Within DD-PBE0 on HSE06 geometries, the vacancy–tungsten complex (Va(O)–W(Hf)) in HfZrO4 (space group Pc) (polar orthorhombic phase, Hf and Zr in alternate (001) planes, charge +1, spin 1/2, on the O site with 2 Hf and 2 Zr at a mean 2.19 Å, about C1 symmetry, nucleus: Zr with 6 O at 2.03 to 2.34 Å, 3.35 Å from the atom with the most spin) (remark: hardly checked against measurements for such a metal; the isotropic part lacks core polarization) is found to have a b(⁹¹Zr) (axial hf coupling, A∥ = a + 2b) of 1.14 MHz.
Zirconium-site platinum in baddeleyite (ZrO2) (charge -1, spin 1/2, about C1 symmetry, nucleus: Zr with 7 O at 1.99 to 2.32 Å, 3.97 Å from the atom with the most spin) was studied in DD-PBE0 on HSE06 geometries (remark: hardly checked against measurements for such a metal; this charge is never the stable one; the isotropic part lacks core polarization), where its b(⁹¹Zr) (axial hf coupling, A∥ = a + 2b) equals -1.31 MHz.